clean 2×1-reconstructed Si(001) surface, band of the As-H stretch of AsH2 bonded to Ge (the lower in wavenumber of 2 such; one mode per cell) at the reacting site after the step AsH3(g) → AsH2* + H* (at neighbouring atoms of two dimers in one row (bare Ge and bare Ge)), simulation cell of 2.4 nm² / rev-vdW-DF2 (remark: not checked against measurements; the product may have lower forms) / infrared intensity (per cell, field normal to the surface) 1.8 km/mol